| Formula | Symmetry | Theory | Shear elastic modulus [GPa] | Young's modulus of elasticity [GPa] |
|---|---|---|---|---|
| tetragonal Ba20Bi3Sc8O28 | P4/mmm, #123 | DFT (r2SCAN) | 38 | 97 |
| monoclinic Y4Ni2GaGe4 | C2/m, #12 | DFT (r2SCAN) | 60 | 148 |